Task: estimate the r2SCAN+rVV10 result for the rubidium neptunium tin telluride Rb$_2$NpSnTe$_4$ in P2/m, monoclinic.
Answer: size of the spin moment per neptunium atom with spin-orbit interaction included 3.19 μB

Task: estimate the r2SCAN result for the Mn-Rh-Sn compound MnRh$_6$Sn in P4/mmm, tetragonal.
Answer: size of the spin moment per manganese atom with spin-orbit interaction included 3.63 μB

Q: What does r2SCAN give for the calcium plutonium hydride Ca$_4$PuH$_{10}$ in R$\bar{3}$m, rhombohedral?
A: The size of the spin moment per plutonium atom with spin-orbit interaction included is 4.28 μB and the total spin moment M$_{spin}$ with spin–orbit coupling (SOC) is 5.77 μB per formula unit.

Task: estimate the r2SCAN+rVV10 result for the strontium indium neptunium bromide SrIn$_2$NpBr$_8$ in P2/m, monoclinic.
Answer: size of the spin moment per neptunium atom with spin-orbit interaction included 2.86 μB

Q: What does r2SCAN give for La$_2$GdMg$_3$Pt$_2$Au in Amm2, orthorhombic?
A: The size of the spin moment per gadolinium atom with spin-orbit interaction included is 7.12 μB.

Task: estimate the r2SCAN+rVV10 result for LaGdH$_2$I$_4$ in P$\bar{6}$m2, hexagonal.
Answer: size of the spin moment per gadolinium atom with spin-orbit interaction included 6.89 μB

Q: What does r2SCAN give for the zirconium titanium gold oxide ZrTi$_2$AuO in P4/mmm, tetragonal?
A: The size of the spin moment per titanium atom with spin-orbit interaction included is 0.77 μB.

Task: estimate the r2SCAN result for the Mg-Mn-Pt-Ga compound MgMnPt$_4$Ga$_2$ in C2/m, monoclinic.
Answer: size of the spin moment per manganese atom with spin-orbit interaction included 4.00 μB and total spin moment M$_{spin}$ with spin–orbit coupling (SOC) 4.32 μB per formula unit

Task: estimate the r2SCAN+rVV10 result for the cerium telluride CeTe$_2$ in Immm, orthorhombic.
Answer: size of the spin moment per cerium atom with spin-orbit interaction included 0.76 μB

Q: What does r2SCAN+U+rVV10 give for HgTiI3 in P-6c2?
A: The size of the spin moment per titanium atom with spin-orbit interaction included is 0.92 μB.

Task: estimate the r2SCAN result for Hf2TiBi2 in Cmc21.
Answer: size of the spin moment per titanium atom with spin-orbit interaction included 0.13 μB and total spin moment M$_{spin}$ with spin–orbit coupling (SOC) 0.13 μB per formula unit

Q: What does r2SCAN+rVV10 give for the strontium neptunium sulfide Sr$_2$NpS$_4$ in Pbam, orthorhombic?
A: The size of the spin moment per neptunium atom with spin-orbit interaction included is 2.77 μB and the total spin moment M$_{spin}$ with spin–orbit coupling (SOC) is 2.87 μB per formula unit.

Task: estimate the r2SCAN+rVV10 result for the potassium indium plutonium bromide K$_2$InPuBr$_6$ in P2$_1$/c, monoclinic.
Answer: size of the spin moment per plutonium atom with spin-orbit interaction included 4.63 μB and total spin moment M$_{spin}$ with spin–orbit coupling (SOC) 4.85 μB per formula unit

Task: estimate the r2SCAN+rVV10 result for the rubidium yttrium neptunium sulfide Rb$_2$YNpS$_4$ in P2/m, monoclinic.
Answer: size of the spin moment per neptunium atom with spin-orbit interaction included 3.47 μB

Task: estimate the r2SCAN+rVV10 result for the rubidium bismuth manganese selenide RbBiMnSe$_3$ in P2$_1$/m, monoclinic.
Answer: size of the spin moment per manganese atom with spin-orbit interaction included 4.15 μB

Task: estimate the r2SCAN result for the neptunium nitride Np$_2$N$_3$ in Ia$\bar{3}$, cubic.
Answer: size of the spin moment per nitrogen atom with spin-orbit interaction included 0.18 μB and total spin moment M$_{spin}$ with spin–orbit coupling (SOC) 4.72 μB per formula unit

Q: What does r2SCAN give for the Mo-Pt-In compound MoPt$_9$In$_2$ in P4/mmm, tetragonal?
A: The size of the spin moment per molybdenum atom with spin-orbit interaction included is 0.67 μB.

Q: What does r2SCAN+U give for CrGeIrO$_6$ in P4$_2$nm, tetragonal?
A: The size of the spin moment per chromium atom with spin-orbit interaction included is 2.26 μB, the size of the spin moment per iridium atom with spin-orbit interaction included is 0.63 μB and the total spin moment M$_{spin}$ with spin–orbit coupling (SOC) is 1.16 μB per formula unit.

Q: What does r2SCAN give for the protactinium iron phosphide PaFe$_4$P$_{12}$ in Im$\bar{3}$, cubic?
A: The size of the spin moment per protactinium atom with spin-orbit interaction included is 0.71 μB and the total spin moment M$_{spin}$ with spin–orbit coupling (SOC) is 0.95 μB per formula unit.

Task: estimate the r2SCAN result for the Mn-Pd-Bi compound Mn$_3$Pd$_{12}$Bi in P4/mmm, tetragonal.
Answer: size of the spin moment per manganese atom with spin-orbit interaction included 4.19 μB and total spin moment M$_{spin}$ with spin–orbit coupling (SOC) 14.73 μB per formula unit

Q: What does r2SCAN give for Na2SrNp2O7 in I4/mmm?
A: The size of the spin moment per neptunium atom with spin-orbit interaction included is 1.63 μB.

Task: estimate the r2SCAN+rVV10 result for the sodium rhenium bromide Na$_3$ReBr$_8$ in C222, orthorhombic.
Answer: size of the spin moment per rhenium atom with spin-orbit interaction included 1.67 μB and total spin moment M$_{spin}$ with spin–orbit coupling (SOC) 2.44 μB per formula unit

Q: What does r2SCAN give for the Hf-Co-In compound Hf$_5$Co$_2$In$_4$ in Pbam, orthorhombic?
A: The size of the spin moment per cobalt atom with spin-orbit interaction included is 1.02 μB.

Task: estimate the r2SCAN+rVV10 result for the cesium copper gold iodide Cs$_2$Cu$_2$AuI$_6$ in C2/m, monoclinic.
Answer: size of the spin moment per gold atom with spin-orbit interaction included 0.16 μB

Task: estimate the r2SCAN result for the Ni-Rh-Pt compound Ni$_5$Rh$_5$Pt$_2$ in C2/m, monoclinic.
Answer: size of the spin moment per nickel atom with spin-orbit interaction included 0.97 μB, size of the spin moment per rhodium atom with spin-orbit interaction included 0.89 μB, size of the spin moment per platinum atom with spin-orbit interaction included 0.39 μB and total spin moment M$_{spin}$ with spin–orbit coupling (SOC) 9.59 μB per formula unit

Q: What does r2SCAN+rVV10 give for the rubidium nickel plutonium selenide RbNiPuSe$_3$ in P2$_1$/m, monoclinic?
A: The size of the spin moment per nickel atom with spin-orbit interaction included is 1.12 μB, the size of the spin moment per plutonium atom with spin-orbit interaction included is 4.29 μB and the size of the spin moment per selenium atom with spin-orbit interaction included is 0.13 μB.

Q: What does r2SCAN give for the Zr-Mn-Pt compound Zr$_3$Mn$_2$Pt in P4/mmm, tetragonal?
A: The size of the spin moment per manganese atom with spin-orbit interaction included is 3.48 μB.

Task: estimate the r2SCAN result for the W-Co-Ni compound WCoNi in Imm2, orthorhombic.
Answer: size of the spin moment per cobalt atom with spin-orbit interaction included 1.28 μB and size of the spin moment per nickel atom with spin-orbit interaction included 0.21 μB

Q: What does r2SCAN give for the ytterbium palladium phosphide YbPdP in I4$_1$md, tetragonal?
A: The size of the spin moment per ytterbium atom with spin-orbit interaction included is 0.14 μB.

Q: What does r2SCAN+rVV10 give for the cobalt niobium telluride Co$_2$NbTe$_3$ in P2$_1$/m, monoclinic?
A: The size of the spin moment per niobium atom with spin-orbit interaction included is 0.16 μB.

Task: estimate the r2SCAN result for the V-Ni-Pt compound VNi$_2$Pt in I4/mmm, tetragonal.
Answer: size of the spin moment per vanadium atom with spin-orbit interaction included 0.74 μB

Task: estimate the r2SCAN+rVV10 result for the bismuth indium chromium sulfide BiIn$_2$CrS$_6$ in P2$_1$/m, monoclinic.
Answer: size of the spin moment per chromium atom with spin-orbit interaction included 2.66 μB